Calculated properties

Within LAK on r²SCAN geometries, a Ga atom (bonded to 5 O; 2.94 Å from the defect) at interstitial H (charge +1; as a hydroxyl; nearest metals In at 2.5 Å, Zn at 2.6 Å, Zn at 2.8 Å, Ga at 2.9 Å and Zn at 3.2 Å) in InGaZnO4 (amorphous, low density, 5.53 g/cm³) (remark: such values missed their lab check; a learned potential made the glass) is found to have a quadrupole coupling C_Q of ⁷¹Ga of -17.4 MHz.